When cubic Mn6TiO8 (Fm-3m) (ion: Cu, by: interstitial, directions: 1) is calculated with HSE06 (on a learned potential's structures, which DFT didn't relax again where its forces were small, with any size correction from that potential's own relaxations, and in HSE06's lattice), the copper interstitial migration energy along the most favorable pathway (HSE06) is 3.59 eV.
When rhombohedral BiRhO3 (R3c) (ion: Cu, by: interstitial, directions: 1) is calculated with a search for hops corrected in HSE06 (with a learned potential, which alone relaxed some or all structures), the copper interstitial migration energy along the most favorable pathway (HSE06) is 0.99 eV.
When trigonal Mg3Nb6O11 (P-3m1) (ion: Cu, by: interstitial, directions: 1) is calculated with a search for hops corrected in HSE06 (with a learned potential, which alone relaxed some or all structures) (remark: here with no correction for the supercell's size), the copper interstitial migration energy along the most favorable pathway (HSE06) is 1.31 eV.
We ran HSE06 (on a learned potential's structures, which DFT didn't relax again where its forces were small, with any size correction from that potential's own relaxations, and in HSE06's lattice) on orthorhombic Sc3BO6 (Pnma) (ion: Cu, by: interstitial, directions: 1) and found that its copper interstitial migration energy along the most favorable pathway (HSE06) is 1.59 eV.
When rhombohedral CoAl3O6 (R3) (ion: Cu, by: interstitial, directions: 1) is calculated with a search for hops corrected in HSE06 (with a learned potential, which alone relaxed some or all structures), the copper interstitial migration energy along the most favorable pathway (HSE06) is 1.87 eV.
We ran a search for hops corrected in HSE06 (with a learned potential, which alone relaxed some or all structures) on monoclinic hafnium dioxide (ion: Cu, by: interstitial, directions: 1) and found that its copper interstitial migration energy along the most favorable pathway (HSE06) is 1.86 eV.
We ran a search for hops corrected in HSE06 (with a learned potential, which alone relaxed some or all structures) on rhombohedral Gd12Al16Hf3O48 (R-3) (ion: Cu, by: interstitial, directions: 1) and found that its copper interstitial migration energy along the most favorable pathway (HSE06) is 4.83 eV.
We ran HSE06 (on a learned potential's structures, which DFT didn't relax again where its forces were small, with any size correction from that potential's own relaxations, and in HSE06's lattice) on orthorhombic BeGa2O4 (Pnma) (ion: Cu, by: interstitial, directions: 1) and found that its copper interstitial migration energy along the most favorable pathway (HSE06) is 0.79 eV.
We ran a search for hops corrected in HSE06 (with a learned potential, which alone relaxed some or all structures) on monoclinic Hf2TiO6 (P21/c) (ion: Cu, by: interstitial, directions: 1) and found that its copper interstitial migration energy along the most favorable pathway (HSE06) is 1.67 eV.
When cubic magnesium orthotellurate (Mg3TeO6) (Ia-3) (ion: Cu, by: interstitial, directions: 1) is calculated with HSE06 (on a learned potential's structures, which DFT didn't relax again where its forces were small, with any size correction from that potential's own relaxations, and in HSE06's lattice), the copper interstitial migration energy along the most favorable pathway (HSE06) is 0.99 eV.
We ran a search for hops corrected in HSE06 (with a learned potential, which alone relaxed some or all structures) on trigonal Al4Mo2O9 (P-3c1) (ion: Cu, by: interstitial, directions: 1) (remark: here with no correction for the supercell's size) and found that its copper interstitial migration energy along the most favorable pathway (HSE06) is 2.38 eV.
When cubic SiN2 (Pa-3) is calculated with a search for hops corrected in HSE06 (with a learned potential, which alone relaxed some or all structures) (remark: here with no correction for the supercell's size), the copper interstitial migration energy along the most favorable pathway (HSE06) is 0.83 eV.
When tetragonal strontium metatantalate (SrTa2O6) (I4/mmm) (ion: Cu, by: interstitial, directions: 1) is calculated with HSE06 (on a learned potential's structures, which DFT didn't relax again where its forces were small, with any size correction from that potential's own relaxations, and in HSE06's lattice) (remark: here with no correction for the supercell's size), the copper interstitial migration energy along the most favorable pathway (HSE06) is 4.23 eV.
When rhombohedral GaAl3O6 (R3) (ion: Cu, by: interstitial, directions: 1) is calculated with a search for hops corrected in HSE06 (with a learned potential, which alone relaxed some or all structures), the copper interstitial migration energy along the most favorable pathway (HSE06) is 1.26 eV.
When cubic Co4B6O13 (I-43m) (ion: Cu, by: interstitial, directions: 1) is calculated with a search for hops corrected in HSE06 (with a learned potential, which alone relaxed some or all structures), the copper interstitial migration energy along the most favorable pathway (HSE06) is 1.90 eV.
When monoclinic Ga3Al5O12 (C2/m) (ion: Cu, by: interstitial, directions: 1) is calculated with HSE06 (on a learned potential's structures, which DFT didn't relax again where its forces were small, with any size correction from that potential's own relaxations, and in HSE06's lattice), the copper interstitial migration energy along the most favorable pathway (HSE06) is 4.42 eV.